Simulation summary

Compound, Symmetry, Functional, Nearest-neighbour bond length d(La–Pt) [Å], Nearest-neighbour bond length d(La–As) [Å], Nearest-neighbour bond length d(La–Se) [Å]
La6Pt2AsSe3, C2/m, r2SCAN+rVV10, 2.95, 3.03, 3.06